Q: What does r2SCAN+U give for FeF3 (space group P63/mmc)?
A: The site magnetic moment (max.) is 4.06 Bohr magnetons, the J_s is 0.00 T and the energy by which FM order is favored over the best competing order is -182 meV per magnetic atom.
Experimentally, FeF3 (R-3c) has a saturation magnetisation of 0.004 T (300 K, weak net moment of antiferromagnet). Experimentally, FeF3 (pyrochlore, Fd-3m) has an ordered moment of 3.32 μB (for Fe, neutron diffraction).